Computed values

We ran r2SCAN+rVV10 on orthorhombic BeGdRbTe$_{3}$ (Cmcm) and found that its a-axis electron effective mass is 0.42 mₑ, its electron effective mass along b is 1.2 mₑ and its conduction-band effective mass along c is 1.2 mₑ. When monoclinic C$_{12}$H$_{10}$O$_{2}$S$_{2}$ (P2$_{1}$/c) is calculated with r2SCAN+rVV10, the absolute value of eQV_zz/h at the sulfur nucleus is 25.7 MHz and the frequency of the uppermost S NQR line is 13.1 MHz. When CsSrMnCl6 (C2) is calculated with r2SCAN+U+rVV10, the nearest-neighbour Mn–Cl distance is 2.31 Å, the nearest-neighbour Sr–Cl distance is 2.81 Å and the nearest-neighbour Cs–Cl distance is 3.40 Å. When Sr2MgBi2 (Cmc21) is calculated with r2SCAN shifted to the HSE06 gap with spin–orbit coupling, the a-axis refractive index at 589 nm is 4.15, the refractive index n$_{b}$ at 589 nm is 4.07 and the n$_{c}$(589 nm) is 4.16.